Relaxed structures from a DFT study of SiHI2 adsorbed on Si-terminated IrSi(011) (axes b < a < c) precovered with 8.3 I per nm²

They can include metastable forms and reference structures, such as a clean host or a free molecule. Learned potentials proposed many of the starting structures, and made any amorphous part.

A slab (HI15Ir48Si49), relaxed in rev-vdW-DF2 with the first 48 atoms held:
113
Lattice="13.176 0 0 -5.5698 11.9409 0 0 0 25" pbc="T T F"
Si 6.923 2.416 6
Si -0.296 2.818 6
Si 2.237 5.401 6
Si 8.194 5.803 6
Si -2.449 8.386 6
Si 3.507 8.788 6
Si 6.04 11.371 6
Si -1.179 11.774 6
Ir 0.398 0.6 6.788
Ir 4.62 2.107 6.788
Ir 8.888 3.585 6.788
Ir -0.066 5.092 6.788
Ir 4.201 6.571 6.788
Ir 8.423 8.078 6.788
Ir -0.485 9.556 6.788
Ir 3.737 11.063 6.788
Ir 6.696 0.194 7.05
Ir 10.963 1.672 7.05
Ir 2.009 3.179 7.05
Ir 6.277 4.657 7.05
Ir -2.677 6.164 7.05
Ir 1.59 7.643 7.05
Ir 5.812 9.15 7.05
Ir -3.096 10.628 7.05
Si 2.703 0.961 7.837
Si 8.66 1.364 7.837
Si 11.193 3.947 7.837
Si 3.973 4.349 7.837
Si 6.506 6.932 7.837
Si -0.713 7.334 7.837
Si 1.82 9.917 7.837
Si 7.777 10.319 7.837
Si 12.434 0.724 8.916
Si 5.215 1.126 8.916
Si 7.747 3.709 8.916
Si 0.528 4.111 8.916
Si 3.061 6.694 8.916
Si 9.018 7.096 8.916
Si -1.625 9.68 8.916
Si 4.331 10.082 8.916
Ir 10.131 0.415 9.704
Ir 1.222 1.894 9.704
Ir 5.444 3.401 9.704
Ir 9.712 4.879 9.704
Ir 0.758 6.386 9.704
Ir 5.025 7.864 9.704
Ir -3.929 9.371 9.704
Ir 0.339 10.849 9.704
Ir 3.335 0.014 9.94
Ir 2.431 8.957 9.944
Ir 7.532 1.518 9.984
Ir -1.367 2.983 9.982
Ir 2.855 4.502 9.971
Ir 7.127 5.986 10.048
Ir -1.838 7.478 9.966
Ir 6.653 10.498 10.034
Si 3.511 2.292 10.714
Si 9.532 2.648 10.745
Si -1.191 5.273 10.72
Si 7.308 8.294 10.742
Si 2.62 11.237 10.738
Si -4.479 11.599 10.721
Si 4.835 5.634 10.779
Si 0.113 8.642 10.777
Si 0.093 2.016 11.818
Si 6.035 2.463 11.833
Si 8.598 5.005 11.84
Si 1.405 5.428 11.788
Si 3.952 8.04 11.829
Si 5.148 11.414 11.84
Si -3.273 8.4 11.868
Si -0.827 10.933 11.859
Ir 1.63 7.769 12.508
Ir -3.13 10.666 12.549
Ir 6.722 0.227 12.585
Ir 10.972 1.74 12.635
Ir 2.045 3.203 12.581
Ir 6.269 4.699 12.687
Ir -2.623 6.171 12.655
Ir 7.907 7.205 12.75
Ir 5.88 9.185 12.673
Ir 4.083 1.275 12.774
Ir 8.36 2.776 12.808
Ir -0.554 4.288 12.792
Ir 3.666 5.798 12.844
Ir 3.241 10.298 12.842
Ir 7.45 11.718 12.751
Ir -0.986 8.749 13.07
Si -0.289 6.542 13.456
Si 4.25 3.571 13.633
Si 8.181 9.552 13.631
Si 1.005 9.927 13.61
Si 8.938 0.612 13.689
Si 1.897 0.805 13.654
Si 10.389 3.887 13.668
Si 5.672 6.888 13.685
I 5.35 0.528 14.963
I 11.868 0.624 14.985
I 0.721 3.463 14.974
I 7.224 3.715 15.033
I 2.148 6.644 14.983
I 9.317 6.759 14.979
I 4.514 9.498 15.038
Si -1.37 8.898 15.421
H -2.14 10.017 16.039
I 2.075 0.614 16.319
I 8.677 0.622 16.334
I 3.997 3.617 16.283
I 10.623 3.787 16.275
I 5.806 6.678 16.343
I 7.986 9.582 16.278
I 1.014 9.64 16.38
I -1.448 7.276 17.443

A slab (HI15Ir48Si49), relaxed in rev-vdW-DF2 with the first 48 atoms held:
113
Lattice="13.176 0 0 -5.5698 11.9409 0 0 0 25" pbc="T T F"
Si 6.923 2.416 6
Si -0.296 2.818 6
Si 2.237 5.401 6
Si 8.194 5.803 6
Si -2.449 8.386 6
Si 3.507 8.788 6
Si 6.04 11.371 6
Si -1.179 11.774 6
Ir 0.398 0.6 6.788
Ir 4.62 2.107 6.788
Ir 8.888 3.585 6.788
Ir -0.066 5.092 6.788
Ir 4.201 6.571 6.788
Ir 8.423 8.078 6.788
Ir -0.485 9.556 6.788
Ir 3.737 11.063 6.788
Ir 6.696 0.194 7.05
Ir 10.963 1.672 7.05
Ir 2.009 3.179 7.05
Ir 6.277 4.657 7.05
Ir -2.677 6.164 7.05
Ir 1.59 7.643 7.05
Ir 5.812 9.15 7.05
Ir -3.096 10.628 7.05
Si 2.703 0.961 7.837
Si 8.66 1.364 7.837
Si 11.193 3.947 7.837
Si 3.973 4.349 7.837
Si 6.506 6.932 7.837
Si -0.713 7.334 7.837
Si 1.82 9.917 7.837
Si 7.777 10.319 7.837
Si 12.434 0.724 8.916
Si 5.215 1.126 8.916
Si 7.747 3.709 8.916
Si 0.528 4.111 8.916
Si 3.061 6.694 8.916
Si 9.018 7.096 8.916
Si -1.625 9.68 8.916
Si 4.331 10.082 8.916
Ir 10.131 0.415 9.704
Ir 1.222 1.894 9.704
Ir 5.444 3.401 9.704
Ir 9.712 4.879 9.704
Ir 0.758 6.386 9.704
Ir 5.025 7.864 9.704
Ir -3.929 9.371 9.704
Ir 0.339 10.849 9.704
Ir 3.329 0.013 9.913
Ir 7.106 5.954 9.947
Ir -1.858 7.482 9.918
Ir 7.544 1.53 10.031
Ir -1.343 3.004 10.033
Ir 2.855 4.49 9.96
Ir 2.442 8.972 9.965
Ir 6.65 10.479 10.04
Si 3.52 2.278 10.723
Si 9.56 2.663 10.736
Si -1.226 5.317 10.721
Si 0.119 8.646 10.72
Si -4.493 11.594 10.723
Si 4.839 5.643 10.768
Si 7.29 8.237 10.785
Si 2.615 11.242 10.77
Si 0.108 1.986 11.838
Si 6.038 2.467 11.847
Si 1.44 5.396 11.767
Si 3.979 8.047 11.85
Si 8.609 5.084 11.857
Si -3.319 8.409 11.88
Si -0.796 10.971 11.851
Si 5.148 11.414 11.859
Ir 1.627 7.732 12.488
Ir -3.105 10.71 12.499
Ir 6.72 0.232 12.633
Ir 2.061 3.194 12.589
Ir 6.285 4.749 12.646
Ir 10.962 1.738 12.673
Ir 8.33 2.778 12.74
Ir -0.549 4.236 12.721
Ir -2.604 6.207 12.662
Ir 5.875 9.214 12.712
Ir 4.105 1.295 12.797
Ir 3.694 5.811 12.845
Ir 7.916 7.26 12.794
Ir -1.001 8.771 12.776
Ir 7.471 11.716 12.8
Ir 3.215 10.278 12.863
Si -0.258 6.513 13.382
Si 4.281 3.601 13.63
Si 10.369 3.966 13.632
Si 8.254 9.511 13.613
Si 8.932 0.62 13.689
Si 1.929 0.784 13.691
Si 0.932 9.868 13.667
Si 5.678 6.883 13.829
I 2.197 6.698 14.936
I 5.406 0.596 14.995
I 11.87 0.658 15.013
I 0.73 3.514 14.954
I 7.393 3.94 14.966
I 4.528 9.491 15.069
I -1.847 7.395 15.2
I 8.521 9.202 16.1
I 4.168 3.813 16.219
I 10.623 4.005 16.235
I 2.096 0.644 16.307
I 8.7 0.709 16.304
I 0.892 9.556 16.305
Si 5.695 6.887 16.472
H 6.167 8.261 16.784
I 7.33 5.707 18.02
I 3.71 7.063 18.087

A slab (HI15Ir48Si49), relaxed in rev-vdW-DF2 with the first 48 atoms held:
113
Lattice="13.176 0 0 -5.5698 11.9409 0 0 0 25" pbc="T T F"
Si 6.923 2.416 6
Si -0.296 2.818 6
Si 2.237 5.401 6
Si 8.194 5.803 6
Si -2.449 8.386 6
Si 3.507 8.788 6
Si 6.04 11.371 6
Si -1.179 11.774 6
Ir 0.398 0.6 6.788
Ir 4.62 2.107 6.788
Ir 8.888 3.585 6.788
Ir -0.066 5.092 6.788
Ir 4.201 6.571 6.788
Ir 8.423 8.078 6.788
Ir -0.485 9.556 6.788
Ir 3.737 11.063 6.788
Ir 6.696 0.194 7.05
Ir 10.963 1.672 7.05
Ir 2.009 3.179 7.05
Ir 6.277 4.657 7.05
Ir -2.677 6.164 7.05
Ir 1.59 7.643 7.05
Ir 5.812 9.15 7.05
Ir -3.096 10.628 7.05
Si 2.703 0.961 7.837
Si 8.66 1.364 7.837
Si 11.193 3.947 7.837
Si 3.973 4.349 7.837
Si 6.506 6.932 7.837
Si -0.713 7.334 7.837
Si 1.82 9.917 7.837
Si 7.777 10.319 7.837
Si 12.434 0.724 8.916
Si 5.215 1.126 8.916
Si 7.747 3.709 8.916
Si 0.528 4.111 8.916
Si 3.061 6.694 8.916
Si 9.018 7.096 8.916
Si -1.625 9.68 8.916
Si 4.331 10.082 8.916
Ir 10.131 0.415 9.704
Ir 1.222 1.894 9.704
Ir 5.444 3.401 9.704
Ir 9.712 4.879 9.704
Ir 0.758 6.386 9.704
Ir 5.025 7.864 9.704
Ir -3.929 9.371 9.704
Ir 0.339 10.849 9.704
Ir 7.102 5.959 9.95
Ir -1.836 7.507 9.931
Ir 3.327 0.006 9.987
Ir 7.534 1.529 10.035
Ir -1.348 2.992 10.026
Ir 2.842 4.504 9.979
Ir 2.441 8.97 9.994
Ir 6.65 10.477 10.021
Si 3.504 2.296 10.733
Si 9.553 2.657 10.717
Si -1.196 5.313 10.687
Si 4.836 5.639 10.738
Si 0.149 8.626 10.726
Si -4.517 11.599 10.738
Si 7.29 8.244 10.762
Si 2.611 11.258 10.752
Si 0.1 1.994 11.837
Si 6.027 2.443 11.842
Si 8.551 5.055 11.833
Si 1.343 5.416 11.825
Si 3.899 8.025 11.833
Si -3.335 8.386 11.842
Si -0.773 10.979 11.836
Si 5.151 11.425 11.845
Ir -2.614 6.162 12.476
Ir 2.059 3.194 12.602
Ir 6.276 4.732 12.633
Ir 1.59 7.679 12.573
Ir -3.075 10.662 12.586
Ir 6.711 0.212 12.668
Ir 10.957 1.731 12.685
Ir 8.31 2.748 12.719
Ir -0.579 4.223 12.707
Ir 5.838 9.195 12.659
Ir 4.107 1.293 12.801
Ir 3.667 5.772 12.797
Ir 7.922 7.269 12.78
Ir -1.017 8.708 12.794
Ir 3.206 10.267 12.817
Ir 7.487 11.709 12.809
Si 10.314 4.012 13.492
Si 1.892 0.864 13.645
Si 4.266 3.588 13.637
Si 5.666 6.891 13.625
Si 8.941 0.612 13.663
Si -0.552 6.519 13.694
Si 8.089 9.479 13.68
Si 0.97 9.83 13.653
I 0.742 3.573 14.944
I 5.433 0.616 15.026
I 11.878 0.716 15.025
I 7.344 3.875 14.966
I 2.399 6.68 14.987
I -2.322 9.508 14.954
I 4.528 9.569 15.024
Si -0.843 6.207 16.156
I 2.02 0.681 16.319
I 8.753 0.83 16.334
I 4.044 3.637 16.294
I 10.633 4.232 16.306
I 5.867 6.668 16.267
I 1.022 9.531 16.302
I 7.794 9.563 16.349
H 0.29 5.688 16.982
I -1.989 7.592 17.929

A slab (HI15Ir48Si49), relaxed in rev-vdW-DF2 with the first 48 atoms held:
113
Lattice="13.176 0 0 -5.5698 11.9409 0 0 0 25" pbc="T T F"
Si 6.923 2.416 6
Si -0.296 2.818 6
Si 2.237 5.401 6
Si 8.194 5.803 6
Si -2.449 8.386 6
Si 3.507 8.788 6
Si 6.04 11.371 6
Si -1.179 11.774 6
Ir 0.398 0.6 6.788
Ir 4.62 2.107 6.788
Ir 8.888 3.585 6.788
Ir -0.066 5.092 6.788
Ir 4.201 6.571 6.788
Ir 8.423 8.078 6.788
Ir -0.485 9.556 6.788
Ir 3.737 11.063 6.788
Ir 6.696 0.194 7.05
Ir 10.963 1.672 7.05
Ir 2.009 3.179 7.05
Ir 6.277 4.657 7.05
Ir -2.677 6.164 7.05
Ir 1.59 7.643 7.05
Ir 5.812 9.15 7.05
Ir -3.096 10.628 7.05
Si 2.703 0.961 7.837
Si 8.66 1.364 7.837
Si 11.193 3.947 7.837
Si 3.973 4.349 7.837
Si 6.506 6.932 7.837
Si -0.713 7.334 7.837
Si 1.82 9.917 7.837
Si 7.777 10.319 7.837
Si 12.434 0.724 8.916
Si 5.215 1.126 8.916
Si 7.747 3.709 8.916
Si 0.528 4.111 8.916
Si 3.061 6.694 8.916
Si 9.018 7.096 8.916
Si -1.625 9.68 8.916
Si 4.331 10.082 8.916
Ir 10.131 0.415 9.704
Ir 1.222 1.894 9.704
Ir 5.444 3.401 9.704
Ir 9.712 4.879 9.704
Ir 0.758 6.386 9.704
Ir 5.025 7.864 9.704
Ir -3.929 9.371 9.704
Ir 0.339 10.849 9.704
Ir 3.335 0.021 9.993
Ir 7.538 1.521 10.018
Ir -1.364 2.991 9.979
Ir 2.854 4.523 10.048
Ir 7.145 5.989 10.023
Ir -1.843 7.478 9.974
Ir 2.423 8.951 9.954
Ir 6.648 10.493 10.028
Si 4.877 5.649 10.722
Si 7.284 8.295 10.728
Si -4.499 11.621 10.722
Si 3.498 2.309 10.77
Si 9.543 2.655 10.751
Si -1.18 5.278 10.759
Si 0.148 8.625 10.762
Si 2.608 11.233 10.781
Si 0.133 2.09 11.839
Si 6.064 2.492 11.843
Si 8.633 5.04 11.842
Si 3.928 8.1 11.845
Si -3.26 8.446 11.805
Si -0.736 11.05 11.841
Si 1.358 5.478 11.851
Si 5.168 11.433 11.86
Ir 11.015 1.76 12.628
Ir 1.632 7.766 12.645
Ir -3.039 10.736 12.618
Ir 6.759 0.285 12.676
Ir 2.045 3.244 12.702
Ir 6.316 4.743 12.663
Ir 3.657 5.759 12.733
Ir -2.615 6.246 12.658
Ir 4.124 1.357 12.842
Ir 8.408 2.807 12.827
Ir -0.559 4.351 12.85
Ir 7.931 7.298 12.751
Ir 5.863 9.245 12.815
Ir 3.263 10.308 12.826
Ir 7.499 11.747 12.759
Ir -0.97 8.812 12.855
Si 5.66 6.931 13.517
Si 8.194 9.559 13.512
Si 8.997 0.597 13.686
Si 1.887 0.942 13.67
Si 4.287 3.629 13.683
Si 10.399 3.916 13.673
Si -0.381 6.629 13.673
Si 1.011 9.926 13.658
I 5.45 0.648 15.048
I 11.877 0.721 14.988
I 7.213 3.76 15.032
I 9.252 6.633 15.009
I 2.691 6.921 14.968
I 0.802 3.696 15.065
I -2.251 9.714 15.056
Si 6.13 9.582 15.191
H 7.872 9.555 15.16
I 5.967 7.09 16.227
I 1.938 0.639 16.325
I 8.75 0.655 16.32
I 4.09 3.818 16.349
I -0.595 6.677 16.334
I 1.25 9.699 16.302
I 10.527 3.726 16.352
I 6.205 10.39 17.704

A slab (HI15Ir48Si49), relaxed in rev-vdW-DF2 with the first 48 atoms held:
113
Lattice="13.176 0 0 -5.5698 11.9409 0 0 0 25" pbc="T T F"
Si 6.923 2.416 6
Si -0.296 2.818 6
Si 2.237 5.401 6
Si 8.194 5.803 6
Si -2.449 8.386 6
Si 3.507 8.788 6
Si 6.04 11.371 6
Si -1.179 11.774 6
Ir 0.398 0.6 6.788
Ir 4.62 2.107 6.788
Ir 8.888 3.585 6.788
Ir -0.066 5.092 6.788
Ir 4.201 6.571 6.788
Ir 8.423 8.078 6.788
Ir -0.485 9.556 6.788
Ir 3.737 11.063 6.788
Ir 6.696 0.194 7.05
Ir 10.963 1.672 7.05
Ir 2.009 3.179 7.05
Ir 6.277 4.657 7.05
Ir -2.677 6.164 7.05
Ir 1.59 7.643 7.05
Ir 5.812 9.15 7.05
Ir -3.096 10.628 7.05
Si 2.703 0.961 7.837
Si 8.66 1.364 7.837
Si 11.193 3.947 7.837
Si 3.973 4.349 7.837
Si 6.506 6.932 7.837
Si -0.713 7.334 7.837
Si 1.82 9.917 7.837
Si 7.777 10.319 7.837
Si 12.434 0.724 8.916
Si 5.215 1.126 8.916
Si 7.747 3.709 8.916
Si 0.528 4.111 8.916
Si 3.061 6.694 8.916
Si 9.018 7.096 8.916
Si -1.625 9.68 8.916
Si 4.331 10.082 8.916
Ir 10.131 0.415 9.704
Ir 1.222 1.894 9.704
Ir 5.444 3.401 9.704
Ir 9.712 4.879 9.704
Ir 0.758 6.386 9.704
Ir 5.025 7.864 9.704
Ir -3.929 9.371 9.704
Ir 0.339 10.849 9.704
Ir -1.354 2.998 9.905
Ir 2.429 8.943 9.939
Ir 6.632 10.451 9.924
Ir 3.319 0.017 9.984
Ir 7.537 1.528 10.05
Ir 2.857 4.518 10.021
Ir 7.142 5.991 10.015
Ir -1.834 7.485 9.986
Si 9.573 2.65 10.699
Si -1.171 5.263 10.73
Si 4.877 5.657 10.733
Si 0.162 8.629 10.746
Si 3.494 2.295 10.765
Si 7.241 8.291 10.789
Si 2.622 11.224 10.765
Si -4.574 11.622 10.753
Si 0.093 2.021 11.847
Si 8.583 5.011 11.836
Si 1.356 5.451 11.843
Si -3.283 8.402 11.79
Si -0.74 11.048 11.838
Si 6.025 2.484 11.854
Si 3.981 8.073 11.867
Si 5.214 11.395 11.876
Ir 10.952 1.763 12.479
Ir 2.039 3.224 12.621
Ir -2.641 6.178 12.611
Ir 1.621 7.746 12.605
Ir -3.051 10.731 12.565
Ir 6.753 0.25 12.696
Ir 8.33 2.751 12.744
Ir 6.278 4.758 12.679
Ir 3.641 5.771 12.723
Ir -0.569 4.303 12.808
Ir 7.937 7.279 12.828
Ir -1.013 8.767 12.812
Ir 5.891 9.214 12.764
Ir 3.269 10.262 12.774
Ir 7.508 11.789 12.828
Ir 4.108 1.351 12.862
Si 8.226 9.54 13.467
Si 9.133 0.567 13.6
Si 10.414 3.775 13.645
Si -0.399 6.585 13.642
Si 0.997 9.899 13.61
Si 1.846 0.934 13.711
Si 4.25 3.641 13.674
Si 5.664 6.956 13.768
I 2.698 6.939 14.947
I 0.715 3.51 14.995
I 7.25 3.654 14.971
I 9.289 6.484 15.002
I -2.378 9.657 15.003
I 5.455 0.623 15.055
I 6.655 10.624 15.281
I 9.199 0.346 16.138
H 7.278 8.127 16.213
I 1.137 9.694 16.236
I 10.561 3.549 16.28
I 4.099 3.906 16.285
I -0.582 6.584 16.279
Si 6.124 7.182 16.254
I 1.961 0.656 16.381
I 4.542 8.389 17.774
I 7.184 5.634 17.977

A slab (I13Ir48Si48), relaxed in rev-vdW-DF2 with the first 48 atoms held:
109
Lattice="13.176 0 0 -5.5698 11.9409 0 0 0 25" pbc="T T F"
Si 6.923 2.416 6
Si -0.296 2.818 6
Si 2.237 5.401 6
Si 8.194 5.803 6
Si -2.449 8.386 6
Si 3.507 8.788 6
Si 6.04 11.371 6
Si -1.179 11.774 6
Ir 0.398 0.6 6.788
Ir 4.62 2.107 6.788
Ir 8.888 3.585 6.788
Ir -0.066 5.092 6.788
Ir 4.201 6.571 6.788
Ir 8.423 8.078 6.788
Ir -0.485 9.556 6.788
Ir 3.737 11.063 6.788
Ir 6.696 0.194 7.05
Ir 10.963 1.672 7.05
Ir 2.009 3.179 7.05
Ir 6.277 4.657 7.05
Ir -2.677 6.164 7.05
Ir 1.59 7.643 7.05
Ir 5.812 9.15 7.05
Ir -3.096 10.628 7.05
Si 2.703 0.961 7.837
Si 8.66 1.364 7.837
Si 11.193 3.947 7.837
Si 3.973 4.349 7.837
Si 6.506 6.932 7.837
Si -0.713 7.334 7.837
Si 1.82 9.917 7.837
Si 7.777 10.319 7.837
Si 12.434 0.724 8.916
Si 5.215 1.126 8.916
Si 7.747 3.709 8.916
Si 0.528 4.111 8.916
Si 3.061 6.694 8.916
Si 9.018 7.096 8.916
Si -1.625 9.68 8.916
Si 4.331 10.082 8.916
Ir 10.131 0.415 9.704
Ir 1.222 1.894 9.704
Ir 5.444 3.401 9.704
Ir 9.712 4.879 9.704
Ir 0.758 6.386 9.704
Ir 5.025 7.864 9.704
Ir -3.929 9.371 9.704
Ir 0.339 10.849 9.704
Ir -1.354 3.003 9.909
Ir 2.4 8.927 9.929
Ir 6.643 10.473 9.887
Ir 3.322 0.015 10.018
Ir 7.535 1.532 10.049
Ir 2.845 4.52 10.03
Ir 7.148 5.983 10.034
Ir -1.833 7.498 10.011
Si 9.559 2.652 10.717
Si -1.179 5.275 10.745
Si 4.877 5.631 10.702
Si 7.321 8.291 10.684
Si 2.608 11.227 10.748
Si -4.556 11.599 10.75
Si 3.488 2.305 10.77
Si 0.174 8.608 10.79
Si 3.835 8.055 11.797
Si -3.306 8.418 11.842
Si 0.112 2.052 11.866
Si 6.036 2.48 11.86
Si 8.615 5.001 11.855
Si 1.312 5.487 11.861
Si -0.756 11.035 11.856
Si 5.181 11.413 11.872
Ir 5.881 9.169 12.409
Ir 10.974 1.784 12.472
Ir -3.091 10.69 12.633
Ir 6.759 0.26 12.715
Ir 2.038 3.227 12.671
Ir 6.267 4.741 12.718
Ir 3.585 5.726 12.653
Ir -2.622 6.193 12.655
Ir 3.255 10.255 12.737
Ir 4.101 1.323 12.841
Ir 8.362 2.776 12.802
Ir -0.576 4.29 12.81
Ir 7.928 7.248 12.756
Ir 1.625 7.75 12.762
Ir -0.994 8.794 12.841
Ir 7.445 11.742 12.75
Si 5.58 7.016 13.368
Si 9.151 0.559 13.571
Si 7.943 9.55 13.623
Si 1.791 0.913 13.656
Si 4.255 3.617 13.668
Si 10.422 3.796 13.687
Si -0.376 6.603 13.692
Si 1.019 9.918 13.671
I 0.817 3.736 15.017
I 7.252 3.742 15.033
I 9.255 6.614 14.989
I 3.093 7.099 15.01
I -2.272 9.722 15.029
I 5.485 0.673 15.063
I 9.842 0.057 15.908
I 7.247 9.418 16.094
I 1.705 0.686 16.24
I 10.528 3.594 16.294
I 4.117 3.847 16.317
I -0.494 6.665 16.295
I 1.294 9.814 16.29
